With DFT (r2SCAN), we obtain for monoclinic Ca2NiZn (space group P21/m) a shear modulus of 18.6 GPa, a Young's modulus of 48.1 GPa, a Poisson ratio of 0.29, a density of 3.56 g/cm³, a hydrostatic bulk modulus of 38.6 GPa and a universal anisotropy index of 0.36. Calculations on Sr2Pt2Bi (space group C2/c) with r2SCAN+rVV10 yield an interband ε2 (3 eV) of 9.9 and an interband ε2 (5 eV) of 7.0. With DFT (r2SCAN), we obtain for zincospiroffite (Zn2Te3O8) a field gradient Vzz (Zn) of 2.79 ×10²¹ V/m², a field gradient's asymmetry (Zn) of 0.59, a quadrupole coupling size (Zn) of 8.23 MHz and a highest NQR line (Zn) of 2.33 MHz. Calculations on tetragonal La2CrPd3As4 (space group P-4m2) with DFT (r2SCAN) yield a shear modulus of 35.4 GPa, a Young's modulus of 95.7 GPa, a Poisson ratio of 0.35, a density of 7.93 g/cm³, a hydrostatic bulk modulus of 107 GPa and a universal anisotropy index of 0.28.